crystal & space group & case & functional & remark & log₁₀ of the defect's own diffusivity parallel to c (cm²/s, not multiplied by defect concentration) at 300 °C \\
\hline
W5Si3 & I4/mcm & Si vacancy & PBEsol + transition-state theory with r2SCAN vibrations & the same calculation in r2SCAN missed its lab check on diffusion in compounds & -12.2 \\